Computed values

Within r2SCAN meta-GGA, La23MoO26(O2)11 (Pm) (remark: the magnetic order is undecided) is found to have a largest atomic moment of 0.42 μB, a magnetisation of 0.01 T and a lead of parallel spins over the best other order of 0.0 meV per magnetic atom.

Ag₄PbHgZn₄(AsO₄)₆(100) surface (C2) was studied in r2SCAN meta-GGA, where its surface energy equals 0.84 J/m2.